Calculated properties

| Compound | Symmetry | Case | Method | Remark | Result |
|---|---|---|---|---|---|
| NaCl-type strontium oxide | - | point defect Li_i | HSE06 | - | trap level E_t − E_v (+/0) 4.77 eV; trap depth E_c − E_t (+/0) 0.02 eV |
| SrRh2Ge2 | I4/mmm, no. 139 | (001) surface, terminated by half a layer of Sr over Ge | r²SCAN | - | shift of the outer Sr atoms toward the vacuum, relative to the slab midplane -0.27 Å |
| Li5TaO5 | C2/m | interstitial Ta | r2SCAN with HSE06 band edges | further charges may be stable | number of unpaired electrons in the +5 charge state 0.00; number of unpaired electrons in the +4 charge state 1; number of unpaired electrons in the +3 charge state 0.00; number of unpaired electrons in the +2 charge state 1 |
| monoclinic Cr3Te4 | - | neutral point defect V_Cr, site 2a at 0 0 0, Cr-rich | r2SCAN+rVV10 | - | energy of formation 0.47 eV |
| Ag2ZnIn2S5 | Cm, no. 8 | point defect In_Zn, in the growth that favours it most | r2SCAN with HSE06 band edges | - | formation energy for E_F in the middle of the band gap 0.01 eV |
| BaCoF5 | P212121, no. 19 | (001) surface, terminated by 2 F over BaF, from the bulk band edges | r2SCAN+U | - | ionization potential (IP) 7.31 eV |
| MgZnSe2 | Pmn21 | Mg vacancy | r2SCAN+rVV10 with HSE06 band edges | - | ZPL (e⁻ capture at q = -1) 1.48 eV; Franck–Condon shift for electron capture at charge -1 0.40 eV; mean energy of the phonons coupled to electron capture by a center of charge -1 26 meV; S (Huang–Rhys, lower bound) for e⁻ capture at q = -1 15.0; classical electron capture barrier for charge state -1 0.75 eV; emission peak energy for radiative electron capture in charge state -1 1.09 eV |
| Ag2SnTeSe2 | Cmc21 | Sb on Sn's site | r2SCAN+rVV10 with HSE06 band edges | - | trap level E_t − E_v (+/0) 0.33 eV; trap depth E_c − E_t (+/0) 0.42 eV; trap level E_t − E_v (0/-) 0.45 eV; trap depth E_c − E_t (0/-) 0.30 eV |
| BaTiO3 (barium titanate) | C2221, no. 20 | (001) surface, terminated by BaO2 (out of BaO3) over Ti, from the bulk band edges | HSE06 | - | ionization potential (IP) 5.45 eV |
| zinc-blende gallium arsenide | - | Be_Ga–Si_As complex | r²SCAN | - | binding energy ((Be_Ga–Si_As)²⁻ formed from Be_Ga⁻ + Si_As⁻, energy released on pairing) -0.59 eV |
| ordered SrIn0.5Al1.5 | Cm, no. 8 | (010) surface, terminated by Sr2InAl3 over Sr2InAl3 | r²SCAN | - | electron work function 3.41 eV |
| NaCaSiO3(OH) | P21 | Ca vacancy, in the growth that favours it most | r2SCAN with HSE06 band edges | - | formation energy at the VBM for charge state +1 3.15 eV; formation energy at the VBM for charge state -1 5.20 eV; formation energy at the VBM for charge state -2 7.92 eV |
| Y3MoO6 | R-3 | Mo and Y on each other's sites, charge: 0 | r2SCAN+U | - | defect formation energy E_form of a closely spaced antisite pair 0.91 eV |
| 2H-tungsten diselenide | - | point defect N_i | r2SCAN+rVV10 with HSE06 band edges | - | ZPL (e⁻ capture at q = 0) 0.85 eV; Franck–Condon shift for electron capture at charge 0 0.09 eV; mean energy of the phonons coupled to electron capture by a center of charge 0 25 meV; S (Huang–Rhys, lower bound) for e⁻ capture at q = 0 3.5; classical electron capture barrier for charge state 0 1.62 eV; emission peak energy for radiative electron capture in charge state 0 0.76 eV |
| TaNi2TeSe | Pnma | (001) surface, ending in TeSe over 2 Ni | r2SCAN+rVV10 | - | shift of the outer Se atoms toward the vacuum, relative to the slab midplane 0.01 Å; shift of the outer Te atoms toward the vacuum, relative to the slab midplane 0.03 Å |
| InGa2N3 | Cmc21, no. 36 | point defect V_Ga, in equilibrium with the phases into which the crystal would decompose | r2SCAN with HSE06 band edges | further charges may be stable | formation energy for E_F in the middle of the band gap 6.27 eV |